DFT results

Q: What does transition-state theory on r2SCAN+rVV10 give for WF6 adsorbed on methylated amorphous SiO2 (a model of SiOCH), with 2.8 Si-CH3 and 1.4 OH per nm² (1.45 nm² cell, gas at 10 Pa) (remark: not checked against measurements; one patch of a glass that a learned potential made; the slab may have a lower form)?
A: The lg θ$_{eq}$ for molecular adsorption at 250 °C, with no reactions considered is -7.5.

Q: What does transition-state theory on ωB97M-V//r2SCAN+rVV10 give for dimethylbis(methylcyclopentadienyl)hafnium adsorbed on β-phase Si$_3$N$_4$(0001) covered by 6.0 OH and 6.0 NH per nm² (supercell area 1.50 nm², p$_{gas}$ = 10 Pa) (remark: not checked against measurements; the slab has a lower form)?
A: The lg θ$_{eq}$ for molecular adsorption at 250 °C, with no reactions considered is -6.4.

Q: What does transition-state theory on rev-vdW-DF2//r2SCAN+rVV10 give for H2O adsorbed on a full inhibitor layer of hexanethiol (bound by HexSH → C6H13S* + ½ H2; 5.7 per nm²) on clean ruthenium (0001) surface (supercell area 1.57 nm², p$_{gas}$ = 10 Pa) (remark: r2SCAN+rVV10 missed its lab check on layers' densities and losses)?
A: The lg θ$_{eq}$ for molecular adsorption at 250 °C, with no reactions considered is -9.4.

Q: What does transition-state theory on optB88-vdW//r2SCAN+rVV10 give for H2 adsorbed on clean tungsten (110) surface (supercell area 1.13 nm², p$_{gas}$ = 10 Pa) (remark: not checked against measurements; the adsorbed molecule has a nearly broken bond)?
A: The lg θ$_{eq}$ for molecular adsorption at 250 °C, with no reactions considered is -6.6.